Calculated properties

MnBiS2 in C2/m
functional: HISS
calculated energy gap: 0.00 eV

RbNbI2Cl4 in P-1
functional: GGA-PBEsol
calculated energy gap: 1.15 eV

InGa5P4As2 in Cm
functional: HSE
calculated energy gap: 1.70 eV

Y6GaAs2, (10-10) film, about 14 Å thick (on the ordered crystal's own axes), with Sc for the outermost Y
functional: HSE12s
calculated energy gap: 0.00 eV

V3W3Cr2 in Immm, (010) surface, 10.7 Å film
functional: HSE
calculated energy gap: 0.00 eV

BaPbCl4 in P4/mmm, (101)-oriented surface, slab thickness = 12.2 Å
functional: HSE
calculated energy gap: 4.31 eV

IrAl2 in P-62m, (10-10)-oriented surface, slab thickness = 6.1 Å
functional: TM
calculated energy gap: 0.00 eV

Ag2PdSn in P-6m2, (11-20)-oriented surface, slab thickness = 4.5 Å
functional: HSE
calculated energy gap: 0.00 eV